- NdRu2P2 (space group I4/mmm): DFT (r2SCAN) bulk modulus B 96 GPa
- KBeF3 (space group Pbcm): r2SCAN+rVV10 V/N 12.6 Å3/atom